fluorine-terminated (110) face of rutile SnO₂ with 4.7 bridging and 4.7 singly coordinated F per nm², etch step *SnF + HCl(g) → *SnF-Cl + H (on 1 F) (HCl splitting its H-Cl bond), 1.29 nm² cell | r2SCAN+rVV10 (remark: sensitive to the slab's thickness) | Sn-Cl separation at the saddle point (bond formed in the reaction): 2.70 Å | r(Cl-H) at the TS, bond broken: 1.39 Å | lower bound on the imaginary-mode wavenumber of the transition state: 78 cm^-1
hydroxylated α-cristobalite SiO₂(101) (4.9 OH/nm², single silanols), etch step (*O)3Sn(OH) + HCl(g) → (*O)3SnCl + H2O(g) (HCl replacing OH; Sn in place of the reacting Si atom), 1.63 nm² cell | r2SCAN+rVV10 (remark: the saddle covers only a later part of the step) | Sn-Cl distance at the transition state (a bond that the reaction forms): 2.31 Å | O-H distance at the transition state (a bond that the reaction forms): 0.96 Å | scissile Cl–H bond length in the transition structure: 2.36 Å | scissile Sn–O bond length in the transition structure: 3.30 Å